Simulation summary

DFT (r2SCAN) predicts that a recoil event initiated on the gallium sublattice of cubic GaP in F-43m, no. 216 (4-fold coordinated by P, 144 atoms in the cell, 0 K, knock-on direction ≈3° from [-1-1-1] and 68° from an outward bond vector, P atom 4.0 Å ahead and 2.1 Å off that line, one run with recoil energy 9.95 eV) (remark: not checked against measurements) has a max. PE over trajectory frames (perfect lattice taken as zero) of 8.92 eV. transition-state theory on r2SCAN+rVV10 predicts that one N2 molecule in amorphous-phase Nb2O5 (remark: not checked against measurements; a learned potential made the glass; uncertain by an order of magnitude or more; a real film may be far more permeable; in some cells a lower path may be missing) has a log10 of the permeability coefficient in mol/(m·s·Pa) at infinite dilution and 25 °C, median over 5 simulation cells of -49.8, a log10 of the permeability coefficient in mol/(m·s·Pa) at infinite dilution and 200 °C, median over 5 simulation cells of -37.1 and a log10 of the permeability coefficient in mol/(m·s·Pa) at infinite dilution and 400 °C, median over 5 simulation cells of -30.7. DFT (r2SCAN) gives an O atom (bonded to 4 In; 2.65 Å from the defect) at interstitial H (charge +1; as a hydroxyl; nearest metals In at 2.4 Å, In at 2.6 Å, In at 2.7 Å, In at 2.9 Å and In at 3.0 Å) in amorphous In2O3 (remark: not checked against measurements; a learned potential made the glass; without the cell's charged background, about 0.2 eV higher per unit of positive charge; with the core hole its sign may differ) an initial-state contribution to the O 1s binding energy shift from the average over O atoms in the defect-free film of 0.07 eV and a change in the atom's initial-state O 1s binding energy on introducing the defect of 0.03 eV. DFT (r2SCAN) predicts that near-interface oxygen vacancy in a-La2O3/a-SiO2 (1.2 Å into the amorphous SiO2 from interface 1, total charge 0, reaction: Si-Si + H2O → Si-OH + H-Si) (remark: one path at one site in one model; the reactants have a lower arrangement; not checked against measurements) has an EFS − EIS of -1.49 eV. r2SCAN+rVV10 on r2SCAN geometries gives an extra Mn atom in amorphous HfSiO4 (charge +4, Fermi level at mid-gap, mean over cells' lowest sites) (remark: not checked against measurements; a learned potential made the glass; charge or spin leaves the guest in some cells) an insertion energy relative to bulk Mn of 3.36 eV and a solution energy relative to an isolated Mn atom of -0.10 eV. r2SCAN on HSE06 geometries gives a Hg_Al center in alpha-Al2O3 in R-3c, no. 167 (charge +1, spin 1, about C3 symmetry, nucleus: Hg with 6 O at 2.06 to 2.17 Å, part of the defect and with the most spin) a Voronoi spin population of the atom of 0.421 electrons. r2SCAN+rVV10//rev-vdW-DF2 predicts that SiH2Cl2 on the Ni/Si-terminated (111) surface of NiSi at an initial Cl coverage of 6.9 atoms nm⁻² (slab cell with a surface area of 1.16 nm²) (remark: the same calculation in rev-vdW-DF2 missed its lab check on clean surfaces) has an adsorption energy (negative values indicate binding) of -0.38 eV and an adsorption energy difference from the bare surface (positive if weaker) of 0.04 eV. DFT (r2SCAN) gives chlorine diffusion along the Σ=5 (001) twist boundary of face-centred cubic Ir (remark: this method missed its lab check) a ΔE for moving the solute from its most stable bulk Ir site to the segregation site (negative = downhill) of -2.16 eV. r2SCAN with a full core hole predicts that an O atom (neighbours Ga at 1.90 Å (which has 4 O), Ga at 1.95 Å (4 O), Zn at 2.11 Å (4 O), In at 2.27 Å (6 O)) in amorphous InGaZnO4 with a low mass density of 5.24 g cm⁻³ (no defects, quench #6, broadening = 1 eV, energy calibrated to expt. ZnO peak) (remark: not checked against measurements; a learned potential made the glass) has an O K-edge XAS peak cross-section (1st of 2 peaks) of 1.16 Mb and a cross section at the 2nd of 2 maxima in the O K-edge NEXAFS of 1.42 Mb. rev-vdW-DF2 predicts that an ordered monolayer of the thiol C6HF5S (R-SH → RS* + ½ H2, R = pentafluorophenyl) on clean RuAl(110) surface (coverage 3.99 molecules nm⁻², 2 per surface cell) (remark: not checked against measurements; r2SCAN+rVV10's magnetism here may be an artefact; a packing with broken molecules is lower, so the layer may not last) has a reaction energy per molecule relative to the uncoated surface and gas-phase molecules (negative = favorable) of -2.17 eV and a reaction energy per unit area relative to the uncoated surface and gas-phase molecules (negative = favorable) of -8.7 eV/nm². DFT (r2SCAN) gives sphalerite-type GaN with Li and P occupying 4.17% and 4.17% of the cation sublattice, respectively (fully relaxed, single Ga44Li2P2N48 SQS) (remark: not checked against measurements) an energy relative to the wurtzite-type (B4) structure of 38.4 meV per formula unit. r2SCAN+rVV10//rev-vdW-DF2 predicts that the reaction CH3OH* → CH2OH* + H* on Ru(0001) precovered with 1.9 chd per nm² (1.59 nm² cell, chd: 1,3-cyclohexadiene) (remark: the same calculation in rev-vdW-DF2 missed its lab check on clean surfaces' barriers; the clean surface's cell may differ in width) has a ΔETS relative to the clean surface (gas-phase reference for both) of 0.44 eV. rev-vdW-DF2//r2SCAN+rVV10 gives CF2 on Ge(110) whose top Ge atoms each carry one H (coverage 0.74 per nm², reacted: CHF2 (with H from the surface, on Ge)) (remark: not checked against measurements; other products may be lower) a reactive adsorption energy relative to the gas-phase molecule (negative = exothermic) of -2.52 eV. harmonic transition-state theory on RPBE//rev-vdW-DF2 predicts that the reaction Ta(CH3OH)(CH3O)3N* → Ta(CH3O)3N* + CH3OH* on N-terminated ε-TaN(10-11) has a log10 of the forward rate constant in s⁻¹ at 200 °C of 13.0, a log10 of the forward rate constant in s⁻¹ at 300 °C of 13.1, a log10 of the forward rate constant in s⁻¹ at 400 °C of 13.1 and a 300 °C reverse rate constant per site at unit coverages, log10(k/s⁻¹) of 3.7. PW6B95-D3(BJ)//ωB97X-D3(BJ) gives the gas-phase abstraction SnCl4 + SiCl3 → SnCl3 + SiCl4 (remark: the same calculation in ωB97M-V missed its lab check on activation energies) a Δ‡H at 298 K (doublet PES, referenced to separated reactants) of -2.1 kJ mol⁻¹. LAK on r2SCAN geometries gives ZnO (space group P63mc) with 1.39% Sc occupancy of the Zn sites (5.9×10²⁰ Sc atoms per cm³) (neutral dopants in a periodic supercell, undoped r2SCAN lattice parameters, without SOC) (remark: the same calculation in HSE06 missed its lab check) a Burstein–Moss shift of the undoped host at the same electron concentration in the rigid-band approximation of 0.923 eV, a m*_opt (undoped host, rigid bands, same electron concentration) of 0.398 m_0 and an unscreened Drude plasma frequency of the pure host with equivalent rigid-band electron doping of 1.43 eV.